Compound & Symmetry & Case & Functional & Remark & Total net spin on hafnium atoms [electrons] & Total net spin on oxygen atoms [electrons] & Total net spin on zirconium atoms [electrons] \\
\hline
polar orthorhombic HfO2 & Pca21 & Zr_Hf-V_O, charge state -1, total spin 1/2, O site with CN = 4 (avg. O–Hf 2.18 Å), point group ≈ C1 & PBEsol on HSE06 geometries & the electron may be partly the host's own & 0.39 & 0.29 & 0.33 \\